compound, symmetry, method, result
monoclinic PrVO₃ (praseodymium vanadium oxide), "P2₁/c, No. 14", r2SCAN+U, highest spin magnetic moment μ_spin in any atom-centred sphere with 4f moments left out 1.49 μ_B; relative energy of the lowest-lying non-altermagnetic spin structure (lowest altermagnet taken as zero) -1.0 meV per magnetic atom
tetragonal AgAl₂Se₄ (silver aluminum selenide), "I4̄, No. 82", r2SCAN+rVV10, mean net atomic charge of Ag from Bader analysis 0.39 e; mean net atomic charge of Al from Bader analysis 2.22 e; mean net atomic charge of Se from Bader analysis -1.20 e
monoclinic ordered RbI₀.₆Br₀.₄, "C2/m, No. 12", r2SCAN+rVV10, Rb 4p electron count per atom (filled states) 6.0; occupied Rb 4p band center relative to the valence band maximum -9.36 eV; I 5p electron count per atom (filled states) 5.7; occupied I 5p band center relative to the valence band maximum -0.44 eV; Br 4p electron count per atom (filled states) 5.8; occupied Br 4p band center relative to the valence band maximum -0.98 eV
monoclinic PuGeI₆, "C2/m, No. 12", r2SCAN+rVV10, volume 40.1 Å³/atom
HfTaSb, I4/mmm, r²SCAN, Ta quadrupolar coupling constant CQ (absolute value) 2205 MHz; Ta NQR frequency ν_NQR (highest line) 472 MHz; principal EFG component Vzz at the Sb site -0.68 ×10²¹ V/m²; η of the EFG at Sb 0.00; Sb quadrupolar coupling constant CQ (absolute value) 8.89 MHz; Sb NQR frequency ν_NQR (highest line) 2.67 MHz
tetragonal SrLaIr₄Ge₄ (strontium lanthanum iridium germanide), "P4/mmm, No. 123", r²SCAN, elastic modulus c11 251 GPa; elastic modulus c12 95.1 GPa; elastic modulus c13 71.9 GPa; elastic modulus c33 158 GPa; elastic modulus c44 80.6 GPa; elastic modulus c66 106 GPa
LiAg5Br6, P3m1, r2SCAN+rVV10, shortest Li–Br bond length 2.59 Å; shortest Ag–Br bond length 2.61 Å
monoclinic KDy(CO₃)₂, "C2/c, No. 15", r²SCAN, elastic modulus c11 101 GPa; elastic modulus c12 96.6 GPa; elastic modulus c13 31.3 GPa; elastic modulus c22 148 GPa; elastic modulus c23 13.2 GPa; elastic modulus c33 84.7 GPa
Sr2PdAuSb2, P-6m2, r2SCAN+rVV10, "L* (CIELAB colour) 71; a* value -6; CIELAB b* (+ yellow, − blue) 3; CIE 1976 a,b chroma 7"
LaCu3Al2, Cmmm, r²SCAN, ħω_p 4.96 eV; RMS Fermi velocity 6.24 ×10⁵ m/s; product of electrical resistivity ρ and carrier mean free path λ 13.1 ×10⁻¹⁶ Ω m²; minimum plasma frequency 4.60 eV; maximum plasma frequency 5.41 eV; figure of merit ρλ along the optimal transport axis 10.9 ×10⁻¹⁶ Ω m²
ZrTiIr, Pnma, r²SCAN, principal EFG component Vzz at the Zr site -3.23 ×10²¹ V/m²; η of the EFG at Zr 0.20; Zr quadrupolar coupling constant CQ (absolute value) 13.7 MHz; Zr NQR frequency ν_NQR (highest line) 4.09 MHz; principal EFG component Vzz at the Ti site 2.42 ×10²¹ V/m²; η of the EFG at Ti 0.66
orthorhombic Pb₂BiVO₆ (lead bismuth vanadium oxide), "Pnma, No. 62", r²SCAN, Bi 6p electron count per atom (filled states) 1.3; occupied Bi 6p band center relative to the valence band maximum -3.35 eV; V 3d electron count per atom (filled states) 3.0; occupied V 3d band center relative to the valence band maximum -3.31 eV; O 2p electron count per atom (filled states) 4.9; occupied O 2p band center relative to the valence band maximum -2.35 eV